DFT results

| compound | system | method | remark | shortest Ru–H bond length [angstrom] | largest bonded Ru–H distance [angstrom] | minimum Ru–Ru bond length [angstrom] | Ru-Ru bond length (max) [angstrom] |
|---|---|---|---|---|---|---|---|
| H/Ru(0001) (1 ML, fcc hollow) | surface Ru atom (bonded to 2 H and 9 Ru; level with the adsorbate-free surface's top heavy atom; one of 2 alike) beside reacted Mo(NMe2)4 (turned into C8H25MoN4 (with H from the slab, on Ru)), θ = 0.99 nm⁻² | r2SCAN+rVV10 | other products may be lower | 1.84 | 1.89 | 2.59 | 2.76 |